First-principles data

With HSE06, we obtain for In4Bi (P-3m1) (under uniaxial strain of +1.6% in the [1-100] direction, other dimensions fixed) an electronic DOS in a window of about ±0.2 eV centered on the Fermi energy of 0.378 states/eV per atom, an elastic strain energy of 1.295 meV/atom and a uniaxial tensile stress (negative in compression) of 0.911 GPa.

With optB86b-vdW, we obtain for V3N (P6322) an electronic DOS in a window of about ±0.2 eV centered on the Fermi energy of 1.169 states/eV per atom.

With LDA (VWN), we obtain for LaFeGa5 (P4/mmm) (remark: not the ground state; doubtful) an electronic DOS in a window of about ±0.2 eV centered on the Fermi energy of 0.495 states/eV per atom.

With PBEsol, we obtain for MgPt6Si (P4/mmm) an electronic DOS in a window of about ±0.2 eV centered on the Fermi energy of 0.616 states/eV per atom, a polycrystalline shear modulus in the Voigt-Reuss-Hill approximation of 89.19 GPa, a VRH Young's modulus of 237.8 GPa, a stiffness matrix element C11 of 311.9 GPa, a stiffness matrix element C12 of 204.1 GPa and a stiffness matrix element C13 of 191.5 GPa.

With TM, we obtain for Y4InAl (P-6m2) (in the unit cell of Sc4InAl) an electronic DOS in a window of about ±0.2 eV centered on the Fermi energy of 1.296 states/eV per atom.

With WC, we obtain for fluorite-type cobalt disilicide an electronic DOS in a window of about ±0.2 eV centered on the Fermi energy of 0.343 states/eV per atom and a ⟨v_F⟩ of 7.508 10⁵ m/s.

Calculations on AgPt3 (Pmmm) with LDA yield an electronic DOS in a window of about ±0.2 eV centered on the Fermi energy of 1.319 states/eV per atom and a ⟨v_F⟩ of 3.019 10⁵ m/s.

Calculations on full-Heusler LiRh2Si with HISS yield an electronic DOS in a window of about ±0.2 eV centered on the Fermi energy of 0.171 states/eV per atom and a ⟨v_F⟩ of 12.39 10⁵ m/s.

Calculations on NiPtSb2 (P-3m1) with HSEsol yield an electronic DOS in a window of about ±0.2 eV centered on the Fermi energy of 0.346 states/eV per atom and a ⟨v_F⟩ of 8.578 10⁵ m/s.

With PBEsol, we obtain for CoCuIn3 (P3m1) (+3% (11-20) biaxial strain, out-of-plane dimension fixed) an electronic DOS in a window of about ±0.2 eV centered on the Fermi energy of 0.399 states/eV per atom, an orientationally averaged unscreened plasma frequency of 4.079 eV, a directionally averaged resistivity–mean free path product of 17.37 10⁻¹⁶ Ω m², an elastic strain energy of 21.77 meV/atom and a mean in-plane stress (negative in compression) of 5.999 GPa.

Calculations on TiVNb6 (P4/mmm) (on the lattice of TiVMo6) with r²SCAN+SOC yield an electronic DOS in a window of about ±0.2 eV centered on the Fermi energy of 1.418 states/eV per atom.

With r²SCAN+D3(BJ), we obtain for Sr3MgO (Pm-3m) an electronic DOS in a window of about ±0.2 eV centered on the Fermi energy of 0.700 states/eV per atom.

With SCAN+rVV10, we obtain for Gd2BiO2 (I4/mmm) (-2% biaxial strain in the (001) plane) an electronic DOS in a window of about ±0.2 eV centered on the Fermi energy of 0.115 states/eV per atom, a spin polarisation in the vicinity of the Fermi level of -3.05 % and a largest on-site spin moment of 6.838 μB.

With BLYP, we obtain for ScRuNiIn (F-43m) an electronic DOS in a window of about ±0.2 eV centered on the Fermi energy of 0.424 states/eV per atom, a ⟨v_F⟩ of 3.448 10⁵ m/s, a polycrystalline shear modulus in the Voigt-Reuss-Hill approximation of 44.57 GPa, a VRH Young's modulus of 119.1 GPa, a stiffness matrix element C11 of 163.2 GPa and a stiffness matrix element C12 of 100.0 GPa.

With HSE06, we obtain for Mg2CdPt3Zn2 (Immm) an electronic DOS in a window of about ±0.2 eV centered on the Fermi energy of 0.204 states/eV per atom.

With r²SCAN+rVV10, we obtain for L12 Ni3Ge (uniaxial strain ∥ [111]: -0.8%) an electronic DOS in a window of about ±0.2 eV centered on the Fermi energy of 0.573 states/eV per atom, a ⟨v_F⟩ of 1.533 10⁵ m/s, an elastic strain energy of 0.706 meV/atom and a uniaxial tensile stress (negative in compression) of -2.589 GPa.

With LDA, we obtain for Ca3AlN3 (P4/mmm) (uniaxial strain ∥ [001]: +2%) an electronic DOS in a window of about ±0.2 eV centered on the Fermi energy of 0.271 states/eV per atom.

Calculations on CaPdAl (P4/nmm) with LDA yield an electronic DOS in a window of about ±0.2 eV centered on the Fermi energy of 0.576 states/eV per atom.

With PBEsol+SOC, we obtain for Mn2FeSn (P4/mmm) an electronic DOS in a window of about ±0.2 eV centered on the Fermi energy of 0.813 states/eV per atom, a largest on-site spin moment of 2.176 μB and a max. abs. orbital moment on a single atom of 0.054 μB.

Calculations on WC-type niobium nitride (under uniaxial strain of -3% in the [11-20] direction, other dimensions fixed) with AM05 yield an electronic DOS in a window of about ±0.2 eV centered on the Fermi energy of 0.110 states/eV per atom, an elastic strain energy of 19.21 meV/atom and a uniaxial tensile stress (negative in compression) of -20.17 GPa.

With WC, we obtain for dinickel boride (I4/mcm) (+2% (001) biaxial strain, out-of-plane dimension fixed) an electronic DOS in a window of about ±0.2 eV centered on the Fermi energy of 0.661 states/eV per atom.

Calculations on V2Sn (I4/mmm) (external pressure of 6 GPa) with HSE06 yield an electronic DOS in a window of about ±0.2 eV centered on the Fermi energy of 0.451 states/eV per atom and a ⟨v_F⟩ of 4.465 10⁵ m/s.

With WC, we obtain for Mo7Rh (P4/mmm) an electronic DOS in a window of about ±0.2 eV centered on the Fermi energy of 1.065 states/eV per atom.

Calculations on Mg5Ag (R32) with HSE06 yield an electronic DOS in a window of about ±0.2 eV centered on the Fermi energy of 0.243 states/eV per atom.